1. tetragonal Mg30CdZnO32 (space group P4/mmm): DFT-r2SCAN nearest-neighbour bond length d(Mg–O) 2.00 angstrom, nearest-neighbour bond length d(Zn–O) 2.12 angstrom, nearest-neighbour bond length d(Cd–O) 2.23 angstrom
2. orthorhombic Ba4OS3 (space group Pmm2): r²SCAN+rVV10 nearest-neighbour bond length d(Ba–O) 2.52 angstrom, nearest-neighbour bond length d(Ba–S) 3.08 angstrom
3. orthorhombic BaYPd2In4 (space group Amm2): DFT-r2SCAN nearest-neighbour bond length d(Pd–In) 2.75 angstrom, nearest-neighbour bond length d(Ba–Pd) 2.99 angstrom, nearest-neighbour bond length d(Y–Pd) 3.01 angstrom
4. orthorhombic Sr2Al3Ge4 (space group Cmce): DFT-r2SCAN nearest-neighbour bond length d(Al–Ge) 2.54 angstrom, nearest-neighbour bond length d(Sr–Ge) 3.16 angstrom
5. tetragonal Au4Be3 (space group I4/mmm): DFT-r2SCAN nearest-neighbour bond length d(Au–Be) 2.41 angstrom
6. tetragonal MnNi12Ga3 (space group P4/mmm): DFT-r2SCAN nearest-neighbour bond length d(Ni–Ga) 2.50 angstrom, distance between nearest nickel atoms 2.50 angstrom, nearest-neighbour bond length d(Mn–Ni) 2.51 angstrom
7. SnRuIrO6 (space group P42nm): DFT-r2SCAN nearest-neighbour bond length d(Ir–O) 1.96 angstrom, nearest-neighbour bond length d(Ru–O) 1.96 angstrom, nearest-neighbour bond length d(Sn–O) 2.04 angstrom
8. tetragonal LiCu2SbS4 (space group I-42m): DFT-r2SCAN nearest-neighbour bond length d(Cu–S) 2.30 angstrom, nearest-neighbour bond length d(Sb–S) 2.40 angstrom, nearest-neighbour bond length d(Li–S) 2.44 angstrom
9. KNa2 (space group P63/mmc): DFT-r2SCAN distance between nearest sodium atoms 3.72 angstrom, nearest-neighbour bond length d(K–Na) 4.38 angstrom
10. monoclinic C10H10F6N2O4 (space group P21/c): r²SCAN+rVV10 nearest-neighbour bond length d(H–N) 1.04 angstrom, nearest-neighbour bond length d(C–H) 1.08 angstrom, nearest-neighbour bond length d(C–O) 1.24 angstrom, nearest-neighbour bond length d(C–F) 1.34 angstrom, distance between nearest carbon atoms 1.39 angstrom
11. MgMnAu2 (space group P4/mmm): DFT-r2SCAN nearest-neighbour bond length d(Mg–Au) 2.80 angstrom, nearest-neighbour bond length d(Mn–Au) 2.80 angstrom
12. tetragonal BaMgIrGa2 (space group P4/mmm): DFT-r2SCAN nearest-neighbour bond length d(Ir–Ga) 2.43 angstrom, nearest-neighbour bond length d(Mg–Ir) 2.52 angstrom, nearest-neighbour bond length d(Ba–Mg) 3.43 angstrom